DFT results

compound & space group & case & functional & effective mass of electrons [m₀] \\
\hline
Be$_2$HgCdS$_4$ & P3m1 & - & DFT-PBE & 0.19 \\
BiSbSeTe2 & - & sheet, -3% biaxial strain in its plane & DFT-PBEsol & 0.10 \\